DFT results

Formula  Case  Theory  Remark  Bader atomic charge on the reacting O centre at the saddle point [e]  Bader atomic charge on the reacting H centre at the saddle point [e]  Bader atomic charge on the reacting In centre at the saddle point [e]  Bader atomic charge on the reacting C centre at the saddle point [e]
low-cristobalite SiO$_{2}$(101) carrying 4.9 single (Q³) SiOH groups per 100 Å²  reaction La-O-H* + InMe3 → La-O-InMe2* + CH4 (next cycle's ligand exchange; following O-H* + LaCp3 → O-La(C5H5)2* + CpH and then O-La(C5H5)2* + H2O → O-La(C5H5)(OH)* + CpH and then O-La(C5H5)(OH)* + H2O → O-La(OH)2* + CpH; the grafted La is bonded to two O and two OH of the surface), cell area 1.63 nm²  r2SCAN+rVV10  the reference surface relaxed to a lower form; the starting fragment isn't quite the equation's; charges from the smooth valence density  -1.34  0.51  1.35  -0.38